compound; system; functional; remark; result
V_O with added H near the a-Al2O3/a-In3GaZn2O8 interface; d_int = 0.4 Å (in a-In3GaZn2O8, from interface #1); DFT (r2SCAN); "one site in one model; not checked against measurements"; binding energy with respect to atomic H (positive = exothermic binding), q = +1 → +1 3.54 eV
an As dangling bond (backed by two Ga and one In) with added H near the interface of Al2O3 on In0.5Ga0.5As(110); 1.0 Å into the In0.5Ga0.5As from interface 2, the lower (110) face of In0.5Ga0.5As against Al2O3; HISS; "one site in one model; a lower structure may be missing; not checked against measurements"; "binding energy with respect to atomic H (positive = exothermic binding), q = 0 → 0 2.54 eV; binding energy with respect to atomic H (positive = exothermic binding), q = -1 → -1 0.98 eV; binding energy of H in the p-type limit (EF at the In0.5Ga0.5As VBM, free-atom reference, positive if bound) 2.54 eV; H binding energy relative to the gas-phase atom (positive when bound, EF midway between the VBM and CBM of In0.5Ga0.5As) 2.13 eV; energy released on binding a free H atom with the Fermi level at the bottom of the In0.5Ga0.5As conduction band 1.71 eV"